Computed values

Crystal  System  Method  Remark  Result
model 2 of the a-SiO₂/a-InGaZnO₄ interface with a nearby O vacancy and added F  1.3 Å from interface 2 on the amorphous InGaZnO₄ side  HISS  one site in one model; shallow levels aren't counted  stable charge across the gap of amorphous InGaZnO4 1 e
m-hafnium dioxide  Mn dopant on a Hf site (Mn_Hf), charge -2, spin 5/2, about C1 symmetry, nucleus: O with 2 Hf at 1.98 to 2.05 Å and 1 Mn at 2.11 Å, 2.11 Å from the atom with the most spin  hybrid DFT (HSE06)  the sign means little, as η is near 1  quadrupole coupling eQVzz/h of ¹⁷O 0.63 MHz; field-gradient asymmetry η 0.92
gas-phase abstraction TiCpCl3 + CH3 → TiCpCl2 + CH3Cl  -  ωB97X-D3(BJ)  -  Ti-Cl distance (reacting bond in the first reactant) 2.21 Å; Ti-Cl Mayer bond order (reacting bond in the first reactant) 1.14; Hirshfeld charge on the Ti in the first reactant 0.35 e
V_O defect in the interface region of a-Al₂O₃ on a-InGaZnO₄  interface 2, depth 5.1 Å into a-InGaZnO₄, CN(In) = 2, CN(Zn) = 2, Fermi energy at the a-InGaZnO₄ VBM, molecular O₂ as reference  HISS  one site in one model; not converged with the cell's size; not checked against measurements  formation energy (charge +1) 0.99 eV; formation energy (charge 0) 3.58 eV
amorphous Al₂O₃ surface with an OH density of 7.2 nm⁻²  reaction O-H* + MoCp2H2 → O-MoH2(C5H5)* + CpH (MoCp2H2 = bis(cyclopentadienyl)dihydridomolybdenum), 1.11 nm² supercell, gas pressure 10 Pa  transition-state theory on r²SCAN+rVV10  this method missed its lab check on sticking probabilities; one patch of a glass that a learned potential made; the slab has a lower form  Arrhenius activation energy of the reaction from the adsorbed state (250 °C) 1.61 eV; log10 of the prefactor of the reaction from the adsorbed state in s⁻¹ (250 °C) 12.6; log10 of the rate constant of the reaction from the adsorbed state in s⁻¹ (250 °C) -2.9; log10 of the reverse rate constant in s⁻¹ (250 °C) 7.7; log10 of the reaction probability per collision (250 °C) -10.5
elementary step CH₃NC(CH₃)NCHO* + O* → CH₃NC(CH₃)NCO* + OH* on Cu(111)  -  RPBE//rev-vdW-DF2  -  activation barrier from the separately adsorbed reactants 1.53 eV
isolated Pd atom on free-standing monolayer 1H-MoS₂ stretched biaxially by 2%, with two closest-spaced S vacancies on opposite faces  -  rev-vdW-DF2 on r²SCAN+rVV10 geometries  the same calculation in r2SCAN+rVV10 missed its lab check  binding energy (at its deepest site, against the free atom, positive if bound) 4.12 eV; energy relative to the free atom (at the transition state for passing through) -1.66 eV; energy relative to an adatom on the pristine sheet (at its deepest site) -1.65 eV; energy relative to an adatom on the pristine sheet (at the transition state for passing through) 0.80 eV
zincblende gallium(III) arsenide  Si dopant on a Ga site complexed with a missing As atom (Si_Ga–v_As), net magnetization 0 μB (q = 0), 1 μB (q = -1)  DD-r²SCAN  the same atoms are lower as another defect; such values missed their lab check  emission width at 0 K (hole capture at charge -1) 0.11 eV